Computed values

According to r²SCAN+rVV10, Bi1 Br6 In3 (No. 14) has a computed band gap Eg of 1.85 eV. According to r2SCAN meta-GGA, Au1 Cu2 Pt1 Ti2 Zn2 (No. 115) has an electric field gradient Vzz at Ti of -1.14 ×10²¹ V/m², an electric field gradient asymmetry η at the titanium nucleus of 0.58, a modulus of the titanium nuclear quadrupole coupling e²Qq/h of 6.81 MHz, a highest pure quadrupole resonance frequency of titanium of 1.41 MHz, an electric field gradient Vzz at Zn of -0.91 ×10²¹ V/m² and an electric field gradient asymmetry η at the zinc nucleus of 0.39. At the r2SCAN meta-GGA level, aluminate sodalite Sr₄Al₆WO₁₆ (No. 217) shows an electron DOS effective mass of 0.56 m_0, an effective conduction band density of states (300 K) of 1.1e+19 cm⁻³, a splitting between the lowest and second-lowest conduction bands of 0.52 eV, a hole eff. mass of 2.2 m_0, an effective hole mass for density of states calculations of 2.0 m_0 and a NV (300 K) of 7.3e+19 cm⁻³. At the r²SCAN+rVV10 level, NaLiAg2Cl4 (Pmn21) shows a formation energy from the elements of -1.38 eV per atom. At the r2SCAN meta-GGA level, As2 Ba1 Pd1 (No. 63) shows a ρ × λ (worst axis) of 67.6 ×10⁻¹⁶ Ω m². According to HSE06 hybrid DFT, Mn1 Na1 S3 Zr1 (No. 63) has a computed band gap Eg of 0.00 eV. At the r²SCAN+rVV10 level, inverse perovskite Pr₃InN shows an optical dielectric constant (real part, 633 nm) of 4.4 and an ε2 at 633 nm of 32. According to r²SCAN+rVV10, Ba1 La5 P6 (No. 12) has a CIELAB lightness L* of 59, a redness (a*) of 0.00, a colour coordinate b* of 1 and a C* value in CIELAB color space of 1. According to r²SCAN+rVV10, Ac1 Pr1 S3 (No. 62) has a hole effective mass along the a axis of 0.99 m_0, a hole effective mass along c of 1.2 m_0 and a hole effective mass along [010] of 1.2 m_0. At the HSE06 hybrid DFT level, N6 Sm2 Sr3 U1 (No. 12) (remark: 4f levels left out) shows a computed band gap Eg of 2.15 eV. At the r²SCAN+rVV10 level, Cu1 Se2 Sr1 Te1 Y1 (No. 63) (remark: elastically unstable) shows a D_calc of 5.48 g/cc. According to r2SCAN meta-GGA, Au6 Bi2 Si1 (No. 225) has a total DOS at the Fermi energy calculated with SOC of 0.43 per eV per atom.